B3Ni7 (space group P63mc); r2SCAN; phonon-limited resistivity along the most conductive direction at 300 K: 18.46 micro-ohm cm
GaAsO4 (space group P21/c); r2SCAN; E_form: -1.63 eV atom⁻¹; vs experimental value: GaAsO4 (P3121): formation enthalpy = -240.6 kcal/mol (298 K)
CoTi2S4 (space group C2/m); r2SCAN; maximum on-site magnetic moment: 1.76 μ_B; spontaneous magnetization: 0.00 T; abs(P(E_F)): 0.00 %; energy of the lowest non-ferromagnetic order relative to the ferromagnetic state: -26 meV per magnetic atom
Pd2PoSb (space group P-6m2); r2SCAN+rVV10; shear modulus: 27 GPa; Young's modulus (Y): 75 GPa
Bi2CaSe4 (space group R-3m); a photodiode's simulation (drift-diffusion, with HSE06's gap and carriers and r2SCAN+rVV10's spectrum); photodiode 3 dB bandwidth: 6.27 GHz; efficiency-bandwidth product: 6.17 GHz; saturation photocurrent per unit area: 1417.5 A/cm²; quantum efficiency under 850 nm illumination: 98 %
Ti5Sn2 (space group C2/m); r2SCAN; compression modulus: 113 GPa
Cs2AgBiBr6 (space group Fm-3m); r2SCAN+rVV10; compression modulus: 28 GPa; vs experimental value: bulk modulus = 27.3 GPa
BeHg2Te3 (space group Cmc21); Boltzmann equation in r2SCAN; coherence fraction κ_C/(κ_P + κ_C) at 300 K from r2SCAN BTE calculations: 11.02 %; ratio of maximum to minimum directional lattice thermal conductivity at 300 K from the Boltzmann transport equation with the r2SCAN functional: 1.30; lattice thermal conductivity along the least conductive direction at 300 K (r2SCAN): 0.638 W/mK; mean phonon Γ/ω at 300 K (r2SCAN BTE): 4.69 %; mean κ_lat at T = 300 K obtained by solving the phonon Boltzmann equation with r2SCAN force constants: 0.73 W/mK